Simulation summary

1. Fe9Co7 [Pm-3m], Mn dopant on a Fe site (next to 8 Fe), 1 in every 18 substituted: SevenNet-0 (machine-learned potential) substitution energy 0.38 eV
2. β-indium(II) selenide [P6_3/mmc], S dopant on a Se site, 1 in every 16 substituted: PBE+D3(BJ) substitution energy -0.22 eV
3. In2AlGaO6 [R3], Pb substituting for Al, 1 in 4: RPBE (remark: doubtful: it includes the strain energy of another functional's geometry) substitution energy 6.44 eV
4. trisilver arsenate [P-43n], Ge dopant on an As site, 1 in every 4 substituted: PBE (remark: doubtful) substitution energy -0.20 eV
5. LiH2N [C2], Zn substituting for Li (4-fold site), 1 in 8: PBEsol substitution energy 2.49 eV
6. 8H-ZnS [P63mc], Se substituting for S (site 2 of 4), 1 in 24: MACE-MPA-0 (machine-learned potential) substitution energy 0.27 eV
7. shandite-type Ni3Sn2S2 [R-3m], Pb dopant on a Sn site (8-fold site), 1 in every 8 substituted: PBEsol substitution energy 0.29 eV
8. MnS [R-3m], As substituting for S, 1 in 14: SevenNet-l3i5 (machine-learned potential) substitution energy 1.60 eV